LDA run on Ir₃RhAl₆ [P3m1, #156], neutral Al-site vacancy (site 3 of 6), pure-element reservoirs, 30-atom supercell (remark: doubtful: it includes the strain energy of another functional's geometry) finished: formation enthalpy = 3.7 eV
PBEsol run on La₂ZnAs₄ [P4̄m2, #115] finished: volume = 23 Å3/atom
GW (G₀W₀@r2SCAN) run on GaAlSe3 [Cmc21], sheet, 2 layers finished: theoretical band gap = 3.3 eV
r2SCAN run on AuCu₅Sn₄ [P1, #1], neutral Sn-site vacancy (site 2 of 4), pure-element reservoirs, 30-atom supercell finished: formation enthalpy = -0.3 eV
HSE06 run on Pd₃CuZn [Cmcm, #63] (remark: doubtful) finished: average DOS within approximately ±0.2 eV of the Fermi level = 0.267 states/eV per atom
PBEsol+DMFT run on CoSnF₆(101̄0) slab [R3̄, #148], thickness t = 6.0 Å finished: maximum dynamically screened moment of a d shell in the paramagnetic state = 2.937 μB, maximum instantaneous local moment of a d shell = 2.948 μB
MS-B86bl run on Cd₃Zn₄O₇ [Cm, #8], neutral Cd on the Zn site (site 1 of 4), simulation box of 28 atoms finished: theoretical occupied-unoccupied gap = 0.171 eV
HSEsol run on TaNi₃ [P6₃/mmc, #194], Nb incorporated on the Ta sublattice, sublattice concentration 1/6 finished: average DOS within approximately ±0.4 eV of the Fermi level = 0.309 states/eV per atom